Within r²SCAN ΔSCF on r²SCAN+rVV10 geometries, a surface Ti atom (bonded to 5 N, and to N of the adsorbate; 0.1 Å above the adsorbate-free surface's top heavy atom) beside intact adsorbed pyridine on bare (100) face of TiN (areal coverage of 0.86 per square nanometer) (remark: its lab check passed, but had no case like this) is found to have a core-level Ti 2p3/2 binding-energy shift (relative to the substrate's own line) of 0.40 eV, an initial-state part of the Ti 2p3/2 shift (relative to the substrate's own line) of 0.43 eV and a final-state (screening) part of the Ti 2p3/2 shift (relative to the substrate's own line) of -0.03 eV.

Within RPBE ΔSCF on r²SCAN+rVV10 geometries, a surface Ti atom (bonded to 4 Si, and to 2 O and Ru of the adsorbate; level with the adsorbate-free surface's top heavy atom) beside reacted RuO4 (split into O3Ru (on Si and Ti) and O (on Si and Ti)) on pristine C54 TiSi2(001) (areal coverage of 0.64 per square nanometer) (remark: its lab check passed, but had no case like this; the thin slab distorts; the surface is metastable, as it has a lower form; other products may be lower) is found to have a core-level Ti 2p3/2 binding-energy shift (relative to the substrate's own line) of 0.90 eV.